With DFT-PBEsol, we obtain for monoclinic NbSr₄Sb₃O₁₄ [No. 8] (remark: doubtful: the cell and its end members may not have kept one structure) an excess enthalpy over a mechanical mixture of Cmc21 Sr₂Nb₂O₇ and Cmc21 Sr₂Sb₂O₇ of -6.744 meV/atom.
With PET-MAD-S 1.6 (machine-learned potential), we obtain for orthorhombic Ga₄PtY [No. 63] a lowest zone-center optical phonon frequency (negative if imaginary) of 54.71 1/cm.
Calculations on a neutral vacancy on the Te sublattice (site 2 of 2) in trigonal Mo₃NbSe₆Te₂ [No. 156] (36-atom supercell) with DFT-HSE06 yield a D(E) averaged from about 0.4 eV below to about 0.4 eV above EF of 0.211 states/eV per atom.
Calculations on tetragonal Pd₂₆ZnTa₉ [No. 139] with DFT-HSE06 yield a D(E) averaged from about 0.4 eV below to about 0.4 eV above EF of 0.278 states/eV per atom.
Calculations on the (001) face of orthorhombic IrBaP [No. 64] (15.4-Å-thick slab) with DFT-PBEsol yield a D(E) averaged from about 0.2 eV below to about 0.2 eV above EF of 0.827 states/eV per atom.
With rVV10, we obtain for a Mo-on-Hf substitution (13-fold site) in tetragonal Hf₃Te₂ [No. 139] (1 in every 15 substituted) an energy of substitution of 1.19 eV.
With HSE06+D3(BJ), we obtain for a sheet of Pt2SSe3 [Cm] (2 layers) a calculated minimum direct energy gap of 1.456 eV.
With BEEF-vdW, we obtain for the (001) face of orthorhombic Zn₅Au₆Mg [No. 71] (13.1-Å-thick slab) (remark: doubtful: it includes the strain energy of another functional's geometry) a surface energy γ of 0.67 J/m².
Calculations on InGa5As5Sb [Pm] with DFT-r2SCAN yield a unit cell dimension a of 7.132 Å, a b lattice parameter of 4.118 Å and a unit-cell parameter c of 10.08 Å.
With HSE06+D3(BJ), we obtain for monoclinic TiZrHfTe₆ [No. 8] a calculated band gap of 0.00 eV.
With DFT-r2SCAN, we obtain for monoclinic Fe₂RhOsLa₄Si₈ [No. 8] a D(E) averaged from about 0.4 eV below to about 0.4 eV above EF of 0.465 states/eV per atom and an excess enthalpy over a mechanical mixture of Amm2 La₂OsFeSi₄ and Amm2 La₂RhFeSi₄ of -2.743 meV/atom.
Calculations on K2NiTe2 [C2/m] with DFT-r2SCAN yield a ρ of 4.160 g/cm³, a mean nearest-neighbour (NN) spacing of 2.935 Å and a Ni–neighbour distance averaged over the 4 closest atoms of 2.542 Å.
With HISS, we obtain for a (100) film of Na4InBr5 (about 14 Å thick ({310} on the underlying cubic axes), with Li for the outermost Na) a calculated band gap of 3.17 eV.
With PBEsol+DMFT, we obtain for HfZrNb2N4 [C2/m] a largest paramagnetic-state d-shell local moment at long times of 0.053 Bohr magnetons and a highest instantaneous on-site magnetic moment of the d electrons of 1.597 Bohr magnetons.
Calculations on the (100) face of tetragonal Sn₂ZnBeAs₄ [No. 82] (8.6-Å-thick slab) with DFT (LDA) yield an electron affinity of 4.26 eV.
With DFT-PBEsol, we obtain for tetragonal NbTa₂ [No. 139] a D(E) averaged from about 0.4 eV below to about 0.4 eV above EF of 1.333 states/eV per atom.
With SevenNet-l3i5 (machine-learned potential), we obtain for Cr5MnRh6 [Cmmm] (remark: not the ground state) a heat of formation of -0.13 eV per atom.
Calculations on Au4Ga3Sn3 [P3m1] with DFT-HSE06 yield a heat of formation of -0.16 eV per atom.
With DFT-PBEsol, we obtain for a Fe-on-Ni substitution (8-fold site) in rhombohedral Ni₄Ti₃ [No. 148] (1 in every 16 substituted) an energy of substitution of 0.04 eV.
Calculations on a neutral S interstitial in trigonal TaHfSSe₃ [No. 156] (24 atoms per supercell, pure elements as reference) with MS0 (remark: doubtful: it includes the strain energy of another functional's geometry) yield an E_f of 1.04 eV.
Calculations on monoclinic Cu₃Ba₄ [No. 12] with r2SCAN+SOC (remark: doubtful: it includes the strain energy of another functional's geometry) yield a heat of formation of 0.06 eV per atom.
With DFT-r2SCAN, we obtain for a Mn-on-Nb substitution (site 3 of 3) in monoclinic Mo₆Nb₅Ta [No. 12] (1 in every 10 substituted) a unit cell dimension a of 7.846 Å, a b lattice parameter of 13.57 Å, a unit-cell parameter c of 4.532 Å, an average distance from the impurity site to the 8 nearest atoms of 2.724 Å and a per-atom volume change ΔV/V0 of -1.596 %.
With DFT-PBEsol, we obtain for tetragonal Ni₂FeMgC [No. 123] a unit cell dimension a of 3.783 Å, a unit-cell parameter c of 3.703 Å, a ρ of 6.567 g/cm³, a mean nearest-neighbour (NN) spacing of 2.026 Å and a Mg–neighbour distance averaged over the 12 closest atoms of 2.656 Å.
Calculations on the (112̄0) face of hexagonal GaNiPtSc [No. 187] (6.2-Å-thick slab) with DFT-HSE06 yield a calculated band gap of 0.00 eV.